We ran rev-vdW-DF2//r2SCAN+rVV10 on the etch reaction CuCl(s) + en(g) → CuCl(en)(g) (en = ethylenediamine) of CuCl in its bulk form [F-43m] (remark: only r2SCAN+rVV10 has a lab check's verdict) and found that its overall reaction energy, normalized per atom removed is 0.24 eV. When the etch reaction 1/2 Cu2O(s) + HCl(g) + 2 pyridine(g) → CuCl(py)2(g) + 0.5 H2O(g) (py = pyridine) of Cu2O in its bulk form [Pn-3m] is calculated with r2SCAN+rVV10, the overall reaction energy, normalized per atom removed is -0.78 eV. We ran RPBE//r2SCAN+rVV10 on the reaction Y* + 3 Hacnac(g) → Y vacancy holding 3 H + Y(acnac)3(g) (acnac = 4-iminopent-2-en-2-olate) at a top Y atom (originally bonded to 5 O) on clean Y2O3(111), bixbyite (D5_3) structure (1.94 nm² cell) (remark: r2SCAN+rVV10 missed its lab check on which materials etch) and found that its overall reaction energy, normalized per atom removed is -0.48 eV. When the reaction Ga* + 3 F* + 3 Hhfac(g) → Ga vacancy + Ga(hfac)3(g) + 3 HF(g) at a top Ga atom (originally bonded to 6 F) on six-coordinated surface site of GaF3(01-12) (2.01 nm² cell) is calculated with ωB97M-V//r2SCAN+rVV10 (remark: r2SCAN+rVV10 missed its lab check on which materials etch), the overall reaction energy, normalized per atom removed is 2.79 eV. When the etch reaction FeF3(s) + 3 HCl(g) → FeCl3(g) + 3 HF(g) of bulk FeF3 [R-3c] is calculated with rev-vdW-DF2//r2SCAN+rVV10 (remark: only r2SCAN+rVV10 has a lab check's verdict), the overall reaction energy, normalized per atom removed is 1.18 eV. When the reaction Zr* + 4 F* + N2H4(g) → Zr vacancy + ZrF4(N2H4)(g) at a top Zr atom (originally bonded to 6 F; already out on the surface, 6.4 Å from its lattice site) on fluorinated (-111) facet of m-ZrO2 carrying 18.0 F per square nanometre (in a rebuilt form of the surface, 1.33 nm² cell) is calculated with r2SCAN+rVV10 (remark: not checked against measurements; the surface has many rebuilt forms, and lower ones may exist; the surface is metastable, as it has a lower form), the overall reaction energy, normalized per atom removed is 1.42 eV. We ran HSE06-D3(BJ)//r2SCAN+rVV10 on the reaction Al* + 3 F* + 2 PMe3(g) → Al vacancy + AlF3(PMe3)2(g) at a top Al atom (originally bonded to 6 F) on 6-fold site of α-AlF3(01-12) (1.92 nm² cell) (remark: not checked against measurements) and found that its overall reaction energy, normalized per atom removed is 3.00 eV. We ran rev-vdW-DF2//r2SCAN+rVV10 on the reaction Ni* + 2 F* + HBr(g) → Ni vacancy + NiFBr(g) + HF(g) at a top Ni atom (originally bonded to 5 F) on (110) NiF2 surface (1.20 nm² cell) (remark: r2SCAN+rVV10 missed its lab check on which materials etch; its electronic state is in doubt) and found that its overall reaction energy, normalized per atom removed is 3.37 eV.